diamond cubic elemental silicon, Fe in an interstitial position, charge +1, spin 3/2, about C3v symmetry, nucleus: Si with 4 Si at 2.35 to 2.42 Å and 1 Fe at 2.43 Å, 2.43 Å from the atom with the most spin, mean of 3 alike
functional: DD-PBE0 on HSE06 geometries
remark: the isotropic part lacks core polarization
²⁹Si a_iso: 0.13 MHz
²⁹Si dipolar hyperfine coupling T (A∥ = a_iso + 2T): 1.45 MHz